Ni2InSb (P21), at 4 GPa by PBE → DOS within ~0.2 eV of E_F 0.464 states/eV per atom